compound, symmetry, method, resistivity times mean free path along worst axis [×10⁻¹⁶ Ω m²]
Sc5Cu2Sb, "I4/mcm, No. 140", DFT-r2SCAN, 29.3
Hf3AuIn2, "P4/mmm, No. 123", DFT-r2SCAN, 18.8
Sc3Zr2Ni2, C2/m, DFT-r2SCAN, 42.5
Ca2NiPt2, "Immm, No. 71", DFT-r2SCAN, 38.2